Formula  Symmetry  Case  Functional  Average DOS within approximately ±0.4 eV of the Fermi level [states/eV per atom]
Pt7In  Fm-3m  Hg substituting for In, 1 in 4  DFT-r2SCAN  0.978